Q: What does HSE06 on r²SCAN geometries give for Br-doped wurtzite CdSe (P6₃mc) with Br on 2.78% of the Se sites (4.9×10²⁰ cm⁻³) (periodic array of neutral dopants, at the undoped r2SCAN+rVV10 lattice, no spin-orbit coupling) (remark: not checked against measurements)?
A: The Fermi level above the conduction band edge (undoped host with as many electrons in rigid bands) is 1.107 eV and the density of states at the Fermi level (undoped host with as many electrons in rigid bands) is 1e+21 per eV per cm³.

Q: What does rev-vdW-DF2 give for the band of the O-H stretch of OH bonded to Si (one mode per cell) at the reacting site after the step O-SiMe3* + BCl3 → O-BCl2* + SiMe3Cl (earlier: SiMe3(NMe2) binds at O-H and loses NMe2 as HNMe2) on (101)-oriented alpha-cristobalite SiO$_{2}$ with 4.9 Q3 Si-OH surface sites per nm² (1.6 nm² cell) (remark: such values missed their lab check in r2SCAN+rVV10; the product may have lower forms)?
A: The harmonic wavenumber is 3676 cm-1.

Q: What does LAK on r²SCAN geometries give for an O atom (bonded to 3 In; to 2 In and 1 Ga without the defect; 3.06 Å from the defect) at interstitial H (charge +1; as a hydroxyl; nearest metals In at 2.4 Å, In at 2.6 Å, Ga at 2.8 Å, In at 2.8 Å and In at 3.0 Å) in amorphous In-Ga oxide (In:Ga = 3:1) (remark: such values missed their lab check; a learned potential made the glass; includes a lasting rearrangement of the glass)?
A: The quadrupole coupling C_Q of ¹⁷O is 4.43 MHz.

Task: estimate the r²SCAN ΔSCF on r²SCAN+rVV10 geometries result for an F atom (in F4Mo; bonded to Mo; F-Mo 1.80 Å) of reacted MoF6 (split into F4Mo (on Hf and O) and 2 × F (on Hf)) on bare, unpassivated (001) surface of the monoclinic polymorph of HfO$_{2}$ (coverage 0.95 per nm²) (remark: not checked against measurements; the surface is metastable, as it has a lower form; other products may be lower).
Answer: initial-state part of the F 1s shift (relative to F bonded to Mo in gaseous MoF6) 0.12 eV

Q: What does RPBE ΔSCF on r²SCAN+rVV10 geometries give for a surface W atom (bonded to H and 10 W, and to Si of the adsorbate; level with the adsorbate-free surface's top heavy atom; one of 4 alike) beside intact adsorbed Si2H6 on clean W(110) (coverage 0.88 per nm²) (remark: its lab check passed, but had no case like this; partly dissociated, with a bond stretched by over 18%; at best metastable, as a reacted form is lower)?
A: The core-level W 4f7/2 binding energy (from the Fermi level, calibrated to one measured line) is 31.08 eV and the core-level W 4f7/2 binding-energy shift (relative to the substrate's own line) is -0.31 eV.

Q: What does HSE06 give for the Ca$_\text{Ga}$-Mn$_\text{Ga}$ complex in wurtzite GaN (#186) (charge +1, spin 1, about Cs symmetry)?
A: The net spin on all the Ca atoms is 0.00 electrons, the net spin on all the Ga atoms is 0.09 electrons, the net spin on all the Mn atoms is 2.15 electrons and the net spin on all the N atoms is -0.25 electrons.

Q: What does optB88-vdW//rev-vdW-DF2 give for AlH(CH$_{3}$)$_{2}$* → Al(CH$_{3}$)$_{2}$* + H* on Al/Ni-terminated NiAl(110) with 1.2 iPr-amd per nm² (1.64 nm² cell, iPr-amd: N,N'-diisopropylacetamidinate) (remark: the same calculation in rev-vdW-DF2 missed its lab check on clean surfaces' barriers; the clean surface's cell may differ in width)?
A: The energy of the transition state less that on the clean surface, both relative to the gas is -0.03 eV.

Q: What does RPBE//rev-vdW-DF2 give for the reaction AlH3(N(CH3)3)* → AlH2(N(CH3)3)* + H* on Al-terminated γ-TiAl(110) precovered with 7.3 Br per nm² (1.37 nm² cell) (remark: the layer has a lower arrangement that the search missed; the surface itself rearranges; counts from the reactant's rearranged layer; the top may be too high, as its layer is in a higher form than the reactant's; may include a further rebuilding of the surface; any barrier to entering the layer is left out)?
A: The energy of the transition state relative to the gas-phase reactant is -0.48 eV.

Q: What does HSE06 on r²SCAN geometries give for a Zn atom (bonded to 5 O; 2.63 Å from the defect) at interstitial H (charge -1; as a hydroxyl; nearest metals Zn at 2.4 Å, Zn at 2.5 Å, Zn at 2.6 Å, Zn at 2.6 Å and Zn at 2.8 Å) in amorphous Ga-Zn oxide (Ga:Zn = 1:5) (remark: such values missed their lab check; a learned potential made the glass; it may ionize in a larger cell; metals trap two of the electrons, and in HSE06 such forms are almost never as stable as charge +1; includes a lasting rearrangement of the glass)?
A: The quadrupole coupling C_Q of ⁶⁷Zn is 13.8 MHz.

Task: estimate the DD-r²SCAN result for the C$_\text{Si}$-Te$_\text{Si}$ complex in diamond cubic Si (net spin 1 μB at charge +1 and 0 μB at charge 0) (remark: such values missed their lab check).
Answer: relaxation energy (charge +1, from the geometry of charge 0) 0.12 eV, Huang Rhys factor (charge +1, from the geometry of charge 0) 3.3, effective phonon energy (charge +1, along the +1/0 configuration coordinate) 35 meV, relaxation energy (charge 0, from the geometry of charge +1) 0.12 eV, Huang Rhys factor (charge 0, from the geometry of charge +1) 3.1 and effective phonon energy (charge 0, along the +1/0 configuration coordinate) 37 meV

Q: What does DD-PBE0 on HSE06 geometries give for the N$_\text{O}$-Y$_\text{Zr}$ complex in monoclinic ZrO$_{2}$ (charge -1, spin 1/2, on the O site with 4 Zr at a mean 2.21 Å, about C1 symmetry, nucleus: O with 4 Zr at 2.14 to 2.34 Å, 2.62 Å from the atom with the most spin) (remark: this charge is never the stable one)?
A: The isotropic ¹⁷O hyperfine coupling a is -12.3 MHz, the axial ¹⁷O hyperfine coupling b (A∥ = a + 2b) is -5.42 MHz, the quadrupole coupling eQVzz/h of ¹⁷O is -0.78 MHz and the net spin on the atom (in its Voronoi cell) is 0.031 electrons.

Task: estimate the BEEF-vdW on rev-vdW-DF2 geometries result for an ordered monolayer of the carboxylic acid C7H6O2 (R-COOH → RCOO* + ½ H2, R = phenyl) on clean Ta(110) (4.35 molecules per nm², 2 per cell) (remark: this kind of calculation missed its lab check; such changes were mostly too negative; a carboxylate has bent over, and binds through its carbon too).
Answer: change in work function on coating -1.06 eV

Task: estimate the HSE06 on r²SCAN geometries result for a Zn atom (bonded to 3 O and 1 H; to 4 O without the defect; 1.69 Å from the defect) at interstitial H (charge -1; as H on metal; nearest metals Ga at 1.7 Å, Zn at 1.7 Å, Ga at 2.4 Å, In at 2.9 Å and In at 2.9 Å) in non-crystalline In–Ga–Zn oxide with [In]:[Ga]:[Zn] = 3:2:1 (remark: such values missed their lab check; a learned potential made the glass; usually not the lowest form at this charge; the sign means little, as η is near 1).
Answer: quadrupole coupling C_Q of ⁶⁷Zn 32.7 MHz

Q: What does LAK ΔSCF on r²SCAN geometries give for a Ga atom (neighbours O at 1.84, 1.84 and 1.87 Å; H at 1.60 Å; nearest metal Zn at 2.97 Å; 1.6 Å from the defect) at an O vacancy holding one H (charge +1; as H on metal; the missing O was bonded to 3 Ga; nearest metals Ga at 1.9 Å, Ga at 2.0 Å, Ga at 2.3 Å, Ga at 3.4 Å and Ga at 3.4 Å) in amorphous gallium zinc oxide with an atomic Ga:Zn ratio of 5:1 (remark: not checked against measurements; a learned potential made the glass; without the cell's charged background, about 0.2 eV higher per unit of positive charge)?
A: The core-level Ga 2p binding-energy shift (relative to its element's mean in the defect-free film) is 0.25 eV.

Task: estimate the HSE06 ΔSCF on r²SCAN+rVV10 geometries result for a Ta atom (bonded to 5 O, and to O of the surface) of intact adsorbed Ta(OEt)5 on (0001)-oriented α-Al$_{2}$O$_{3}$ with its surface hydroxylated to 15.3 bridging OH per nm² (coverage 0.73 per nm²) (remark: its lab check passed, but had no case like this; its calibration, in a metal, may not carry over; less sure for a transition metal in a compound).
Answer: core-level Ta 4f7/2 binding energy (from the vacuum level of the adsorbate-free surface, calibrated to one measured line) 30.69 eV

Q: What does ωB97M-V//ωB97X-D3(BJ) give for the gas-phase dissociation Fe(CO)3(thf)⁺ → Fe(CO)3⁺ + THF (thf: tetrahydrofuran) (remark: not checked against measurements; far from the other functionals; a ground state's spin is unsure)?
A: The dissociation energy at 0 K is 1.82 eV.